DFT results

Within DFT-r2SCAN, NaZnAs [P4/nmm] is found to have a mean Bader charge on sodium atoms of 0.83 e, a mean Bader charge on zinc atoms of 0.49 e and a mean Bader charge on arsenic atoms of -1.32 e.

Within r2SCAN + spin-orbit coupling, C14H15NO2S [P-1] is found to have a SOC-induced valence-band spin splitting of 0.00 meV, a linear spin-splitting coefficient for holes of 0.00 eV Å, a conduction band spin-splitting energy of 0.00 meV and a conduction band spin splitting parameter α_c of 0.00 eV Å.